Simulation summary

Calculations on an ultrathin sheet of TaMoSe<sub>4</sub> [Cm, no. 8] (1-layer) with r²SCAN+D3(BJ) yield a formation energy of -0.8 eV/atom. With SCAN, we obtain for MgCd<sub>2</sub>SSe<sub>2</sub> [Cmc2<sub>1</sub>, no. 36] (remark: doubtful: it includes the strain energy of another functional's geometry) a formation energy of -1.0 eV/atom. Calculations on Sc<sub>2</sub>TaNbO<sub>8</sub> [I-4, no. 82] with DFT (r2SCAN) (remark: doubtful: it includes the strain energy of another functional's geometry) yield a formation energy of -3.4 eV/atom. With TM, we obtain for Ba<sub>4</sub>Sr<sub>3</sub>CaTe<sub>8</sub> [R-3m, no. 166] (remark: doubtful: it includes the strain energy of another functional's geometry) a formation energy of -1.8 eV/atom. Calculations on Zr4BTe4 [C2/m] with PET-OMAD-S (machine-learned potential) yield a formation energy of -0.9 eV/atom. Calculations on Mg2AgGaSe3S [Cm] with DFT (r2SCAN) yield a formation energy of -1.0 eV/atom. Calculations on Sc<sub>2</sub>Co<sub>3</sub>CuAu<sub>3</sub> [Cm, no. 8] with DFT (r2SCAN) yield a formation energy of -0.4 eV/atom. Calculations on Ti<sub>2</sub>CrAg [P4/mmm, no. 123] with SOGGA yield a formation energy of 0.0 eV/atom. With DFT (r2SCAN), we obtain for Y<sub>2</sub>Sc<sub>4</sub>AsS<sub>5</sub> [P1, no. 1] a formation energy of -2.1 eV/atom. With DFT (PBEsol), we obtain for ZrSc<sub>5</sub>Fe<sub>4</sub>Cu<sub>2</sub> [I4/mmm, no. 139] a formation energy of -0.2 eV/atom. With RPA@r²SCAN, we obtain for SrNbNO2 [I4cm] a formation energy of -2.4 eV/atom. With DFT (r2SCAN), we obtain for Y<sub>2</sub>Zr<sub>2</sub>N<sub>3</sub> [C2/m, no. 12] a formation energy of -1.7 eV/atom. With SOGGA, we obtain for LaAg<sub>2</sub>Al<sub>2</sub> [I4/mmm, no. 139] (remark: doubtful: it includes the strain energy of another functional's geometry) a formation energy of -0.3 eV/atom. With r²SCAN+rVV10, we obtain for La<sub>2</sub>PtSn<sub>2</sub> [C2/m, no. 12] (remark: doubtful: it includes the strain energy of another functional's geometry) a formation energy of -1.1 eV/atom. Calculations on cubic spinel germanium(IV) nitride with PET-MAD-S 1.6 (machine-learned potential) yield a formation energy of -0.1 eV/atom. In experiments on Ge3N4 (phase not stated), the formation enthalpy is -15.1 kcal/mol (298 K). With DFT (r2SCAN), we obtain for BeV2O6 [C2] a formation energy of -2.6 eV/atom. With DFT (r2SCAN), we obtain for Sn2Ge6S4Te3Se [Cm] (remark: doubtful: it includes the strain energy of another functional's geometry) a formation energy of -0.1 eV/atom. Calculations on Y<sub>6</sub>Pb<sub>3</sub>GeSi<sub>4</sub> [P1, no. 1] with DFT (r2SCAN) yield a formation energy of -0.7 eV/atom. Calculations on MnCu2Al Heusler alloy [Fm-3m] with optB86b-vdW (remark: doubtful: it includes the strain energy of another functional's geometry) yield a formation energy of -0.1 eV/atom. Calculations on Sr<sub>2</sub>P [Fd-3m, no. 227] with hybrid DFT (HSE06) (remark: doubtful: it includes the strain energy of another functional's geometry) yield a formation energy of -1.0 eV/atom. Calculations on strontium pyroniobate [C2/m, no. 12] with DFT (PBEsol) yield a formation energy of -2.9 eV/atom. With DFT (r2SCAN), we obtain for CuAgZnSnS<sub>4</sub> [P2<sub>1</sub>, no. 4] a formation energy of -0.5 eV/atom. Calculations on silver metagermanate [Cmc2<sub>1</sub>, no. 36] with DFT (PBEsol) yield a formation energy of -0.8 eV/atom. With DFT (LDA), we obtain for NaAlP<sub>2</sub>Se<sub>6</sub> [C2, no. 5] (remark: doubtful: it includes the strain energy of another functional's geometry) a formation energy of -0.5 eV/atom.